DFT results

Calculations on a Si atom (bonded to 4 C at 1.73 to 1.95 Å; 2.8 Å from the defect's centre; 3.7 Å into the 4H-SiC from the interface at the Si face (0001) of 4H-SiC) at a Si vacancy (charge +2; 5.8 Å into the 4H-SiC from the interface at the Si face (0001) of 4H-SiC) in a stack of SiO2 on the polar faces of 4H-SiC with r²SCAN ΔSCF on HSE06 geometries (remark: atoms' shifts narrowly missed their lab check; one small model of the interface; atoms move off their sites; the frozen core made Si's shifts 12% too large in test molecules) yield a Si 2p binding energy shift with respect to the same atom without the defect of 1.14 eV.
Calculations on a Si atom (bonded to 1 F at 1.57 Å and 3 O at 1.61 to 1.62 Å; bonded to the added F; 3.4 Å into the amorphous SiO2 from the interface) at a Si dangling bond (backed by three O) with added F (charge 0; 2.6 Å into the amorphous SiO2 from the interface) in a stack of SiO2 on Si(001) (model 4) with HSE06 ΔSCF (remark: atoms' shifts narrowly missed their lab check; one small model of the interface; the frozen core made Si's shifts 12% too large in test molecules) yield a Si 2p binding energy shift with respect to the same atom without the defect of 0.97 eV.